compound  symmetry  functional  result  experiment
Ga<sub>2</sub>Se<sub>3</sub>  #166  HSE06  calculated smallest direct gap 0.53 eV  Ga2Se3 (α, sphalerite, F-43m): smallest direct gap = 2.1 eV
Al<sub>8</sub>SiO<sub>14</sub>  #26  HSE06  calculated smallest direct gap 5.12 eV  -
AgIn<sub>2</sub>SbTe<sub>2</sub>  #8  HSE06  calculated smallest direct gap 0.65 eV  -
Sr<sub>3</sub>(BO<sub>3</sub>)P  #194  HSE06  calculated smallest direct gap 3.16 eV; calculated band gap including spin-orbit coupling 2.91 eV  -
In<sub>2</sub>S<sub>5</sub>  #12  HSE06  calculated smallest direct gap 2.04 eV  -
MgV2O5  Cmcm  r2SCANh  calculated smallest direct gap 3.10 eV; crystallographic density D<sub>x</sub> 3.42 g cm⁻³; decomposition energy (negative if stable) 7 meV atom⁻¹  -
Na<sub>2</sub>PdBr<sub>6</sub>  #14  HSE06  calculated smallest direct gap 1.87 eV  -
irarsite (IrAsS)  P213  HSE06  calculated smallest direct gap 2.90 eV; calculated band gap including spin-orbit coupling 2.37 eV  -